DFT results

Task: estimate the SCAN result for Sr₂CuAgP₂ in P-6m2, hexagonal (remark: doubtful: the gap is so narrow that the bands may be inverted).
Answer: orientationally averaged effective hole mass (harmonic average) 0.129 m0

Q: What does HSE06 give for Ba₂MgF₆ in I4/mmm, tetragonal?
A: The theoretical E_gap is 9.00 eV.

Q: What does PET-OMat-S+D3(BJ) (machine-learned potential) give for In2S2BrI in Cm?
A: The lowest zone-center optical phonon frequency (negative if imaginary) is 29.67 cm⁻¹.

Task: estimate the AM05 result for CoRuPd2Si2 in P-4m2.
Answer: net spin moment 0.27 μB/atom

Task: estimate the r²SCAN result for OsGaCl6 in R-3m (remark: not the ground state).
Answer: max. Γ phonon freq. (computed cell) 341.1 cm⁻¹ and largest on-site spin moment 0.695 μB

Task: estimate the SevenNet-l3i5 (machine-learned potential) result for Ca₃AlN in Pm-3m, cubic.
Answer: Hill-averaged shear modulus GH 33.79 GPa, Hill-averaged Young's modulus 84.37 GPa, C11 108.3 GPa, C12 29.73 GPa, C44 30.55 GPa and Poisson's ratio νH in the Hill approximation 0.249

Task: estimate the HSE12s result for scheelite lutetium niobate (-0.5% biaxial strain in the (001) plane).
Answer: theoretical lowest direct bandgap 5.745 eV

Task: estimate the HSE06 result for Na₃HF₂ in P-3m1, trigonal.
Answer: formation energy per atom -1.95 eV/atom